Task: estimate the PET-OMat-S (machine-learned potential) result for Ir3Fe (space group Cmcm) (+1% biaxial strain in the (001) plane).
Answer: energy relative to the unstrained cell 3.983 meV/atom and mean in-plane stress, positive in tension 4.428 GPa

Task: estimate the r²SCAN result for Ga5Al3P8 (space group Amm2) (-3% uniaxial strain along [001]).
Answer: energy relative to the unstrained cell 5.760 meV/atom and uniaxial stress, positive in tension -2.880 GPa

Task: estimate the PBEsol result for SrGa2 (strontium digallide) (space group P6/mmm) (+4.5% uniaxial strain along [1-100], other dimensions held) (remark: doubtful).
Answer: energy relative to the unstrained cell 17.21 meV/atom

Task: estimate the CHGNet 0.3.0 (machine-learned potential) result for LaYTa2O8 (space group P2) (+3.6% shear strain between [010] and [001]).
Answer: energy relative to the unstrained cell 2.475 meV/atom and shear stress 1.660 GPa